{"formula": "(0001)-oriented trigonal Ni2In3 surface", "sg": "P-3m1, #164", "case": "5.4 Å slab", "xc": "DFT-PBEsol", "work function [eV]": 4.29}
{"formula": "cubic InBi (indium bismuthide)", "sg": "F-43m, #216", "case": "(1 1 0)-oriented surface, 14.2 Å slab", "xc": "DFT-PBEsol", "remark": "doubtful", "density of states within about 0.2 eV of the Fermi level [states/eV per atom]": 0.042}
{"formula": "monoclinic Li3Zn2SbO6", "sg": "C2/m, #12", "case": "neutral Li vacancy (VLi) (site 1 of 2), cell size N_atoms = 36", "xc": "DFT-PBE", "mean outward shift of the defect site's first shell of neighbours [Å]": 0.083, "largest shift of a host atom [Å]": 0.173}
{"formula": "(1 1 0)-oriented orthorhombic ordered TiGa0.5Al0.5 surface", "sg": "Pmmm, #47", "case": "6.9 Å slab", "xc": "DFT-PBE", "work function [eV]": 4.29}
{"formula": "hexagonal Ca3Ag3AsP2", "sg": "P-62m, #189", "xc": "r2SCAN+rVV10", "energy of mixing from CaAgP and CaAgAs in the P-62m structure [meV/atom]": -0.695}
{"formula": "(1 0 0)-oriented orthorhombic ordered Mg0.5Zn0.5F2 surface", "sg": "Cmmm, #65", "case": "6.5 Å slab", "xc": "DFT (LDA)", "electron affinity [eV]": 4.92}
{"formula": "Nb2WMo2", "sg": "R-3m", "case": "(0001) surface, 4.6 Å film", "xc": "DFT-PBE", "calculated band gap [eV]": 0.00}
{"formula": "(11-20)-oriented trigonal CdHgZnSe3 surface", "sg": "P3m1, #156", "case": "10.5 Å slab", "xc": "PW91", "remark": "doubtful: it includes the strain energy of another functional's geometry", "surface energy [J/m2]": 0.19}